We ran DFT-PBEsol on NiAs-type NiTe (P63/mmc) (-2% uniaxial strain along [0001]) and found that its lowest zone-centre optic mode frequency (negative when imaginary) is 94.19 cm-1.
When BiTeCl (P63mc) (+1.5% uniaxial strain along [0001]) is calculated with r2SCAN+D3(BJ), the lowest zone-centre optic mode frequency (negative when imaginary) is 17.50 cm-1.
We ran PET-OMAD-S+D3(BJ) (machine-learned potential) on ordered W₀.₂₅Mo₀.₇₅S₂ (Pmm2) and found that its lowest zone-centre optic mode frequency (negative when imaginary) is 37.70 cm-1.
When TiNbSi₄ (I4/mmm) is calculated with MACE-MPA-0 (machine-learned potential), the lowest zone-centre optic mode frequency (negative when imaginary) is -125.5 cm-1.